{"formula": "KNbO2S", "sg": "No. 99", "xc": "rSCAN", "remark": "doubtful", "hole effective mass mh* harmonically averaged over directions [mₑ]": 1.357}